Calculated properties

[HSE06] trigonal W2MoSiC4 [P3m1], P3m1 ordered phase, 20% dissimilar pairs: calculated Eg = 0.00 eV
[PBEsol] Ta2TiSi3C6 [P3m1] (remark: doubtful: the average over energy may be far from the value at the Fermi level itself, and can even change the other way): DOS within ~0.4 eV of EF = 0.310 states/eV per atom
[r²SCAN] orthorhombic calcium iodide [Pnma]: vt (polycrystal) = 1.366 km s⁻¹, ΘD (elastic) = 129.8 K
[rVV10] trigonal WMo2S2Se2Te2 [P3m1], P3m1 ordered phase, 4% dissimilar pairs: formation enthalpy = -0.49 eV/atom